Calculated properties

Formula & Symmetry & Case & Functional & Remark & Result \\
\hline
orthorhombic CaTiO$_3$ & - & (001)-plane biaxial strain: +2% & SevenNet-l3i5 (machine-learned potential) & - & elastic strain energy 8.421 meV atom⁻¹; mean biaxial stress (tension positive) 5.779 GPa \\
rhombohedral Y$_3$Pd$_4$ & R-3 & +4.5% strain along [0001], no Poisson relaxation & MEAM (force field) & - & elastic strain energy 23.78 meV atom⁻¹; σ (uniaxial, tension positive) 7.866 GPa \\
tetragonal ordered CdSe$_{0.5}$Te$_{0.5}$ & P-4m2 & (001)-plane biaxial strain: -0.8% & bond-order (force field) & - & elastic strain energy 0.534 meV atom⁻¹; mean biaxial stress (tension positive) -0.397 GPa \\
monoclinic KScCd$_2$F$_8$ & Cm & +0.75% axial strain in the [010] direction & MACE-MPA-0 (machine-learned potential) & - & elastic strain energy 0.245 meV atom⁻¹; σ (uniaxial, tension positive) 0.554 GPa \\
Sc5In2N7 & I4/mmm & -2.25% biaxial strain in the (001) plane & PBEsol & doubtful & elastic strain energy 17.06 meV atom⁻¹ \\
orthorhombic Li$_4$Mg$_2$SiSn & Cmm2 & +1% axial strain in the [001] direction & PBEsol & - & elastic strain energy 0.198 meV atom⁻¹; σ (uniaxial, tension positive) 0.418 GPa \\
nitratine (NaNO$_3$) & - & (0001)-plane biaxial strain: +1.2% & PBE+D3 & - & elastic strain energy 0.621 meV atom⁻¹; mean biaxial stress (tension positive) 0.713 GPa \\
monoclinic Ge$_2$Sb$_2$Te$_5$ & Cm & +2.4% axial strain in the [001] direction & PBEsol & - & elastic strain energy 3.447 meV atom⁻¹; σ (uniaxial, tension positive) 1.457 GPa \\
willemite-II Si$_3$N$_4$ & I-43d & -2% axial strain in the [111] direction & PET-OMAD-S (machine-learned potential) & - & elastic strain energy 5.808 meV atom⁻¹; σ (uniaxial, tension positive) -9.812 GPa \\
Hg4SeTe3 & R3m & -1.5% biaxial strain in the (0001) plane & Stillinger-Weber (force field) & - & elastic strain energy 3.313 meV atom⁻¹; mean biaxial stress (tension positive) -1.108 GPa \\
tetragonal CSi$_9$ & I-4 & +3% shear, axes [100] and [001] & GFN1-xTB (tight binding) & - & elastic strain energy 3.786 meV atom⁻¹; τ$_{shear}$ 2.099 GPa \\
tetragonal ZnO & P4$_2$/mnm & (001)-plane biaxial strain: -0.5% & PET-OMAD-S (machine-learned potential) & - & elastic strain energy 0.256 meV atom⁻¹; mean biaxial stress (tension positive) -0.666 GPa \\